With PBEsol on HSE06 geometries, we obtain for a Mg_C-Be_C pair in diamond (C) (charge +1, spin 1/2, about Cs symmetry, nucleus: C with 4 C at 1.53 to 1.55 Å, 2.37 Å from the atom with the most spin, mean of 2 alike) an A_iso(¹³C) of 15.8 MHz, an anisotropic ¹³C HFC A_aniso (A∥ = A_iso + 2A_aniso) of 3.62 MHz and a site spin magnetisation (Voronoi-cell integration) of 0.026 electrons.
Calculations on Mn on Si's site in 3C-SiC in F-43m (3C polytype, charge +1, spin 1, about Td symmetry, nucleus: C with 4 Si at 1.88 to 1.89 Å, 4.75 Å from the atom with the most spin, mean of 12 alike) with PBEsol on HSE06 geometries (remark: may be spin-contaminated) yield an A_iso(¹³C) of 0.59 MHz, an anisotropic ¹³C HFC A_aniso (A∥ = A_iso + 2A_aniso) of -0.12 MHz and a site spin magnetisation (Voronoi-cell integration) of -0.003 electrons.
With PBEsol on HSE06 geometries, we obtain for a V_N-C_N pair in hexagonal BN (at the measured lattice, charge +1, spin 1/2, about Cs symmetry, nucleus: C with 3 B at 1.51 to 1.54 Å, part of the defect and with the most spin) an A_iso(¹³C) of 21.6 MHz, an anisotropic ¹³C HFC A_aniso (A∥ = A_iso + 2A_aniso) of 43.6 MHz and a site spin magnetisation (Voronoi-cell integration) of 0.484 electrons.
Calculations on C on Al's site next to Ge on Al's site in α-Al2O3 in R-3c (charge +1, spin 1/2, about C3 symmetry, nucleus: C with 3 O at 1.39 Å, part of the defect and with the most spin) with HSE06 yield an A_iso(¹³C) of 381 MHz, an anisotropic ¹³C HFC A_aniso (A∥ = A_iso + 2A_aniso) of 80.0 MHz, a site spin magnetisation (Voronoi-cell integration) of 0.675 electrons, a s contribution to the site's PAW-sphere spin magnetisation of 0.063 electrons and a PAW-sphere p spin population of the atom of 0.398 electrons.